Computed values

r2SCAN molecular dynamics predicts that the recoil ejection of GeCl from the surface of Si0.5Ge0.5(100)-(2×1):H, one H per dimer atom, with an Cl areal density of 6.5 nm⁻² replacing H (outward-normal kick to the whole GeCl group, 2 Ge-Ge and 1 Ge-Si bonds to the surface, Ge 2.05 Å below the highest atom, 1.22 nm² cell, 0 K) (remark: not checked against measurements) has an outward kinetic energy left to the GeCl once it has escaped (estimated after a recoil of 7.012 eV) of 0.22 eV and an outward kinetic energy left to the GeCl once it has escaped (estimated after a recoil of 7.398 eV) of 0.73 eV.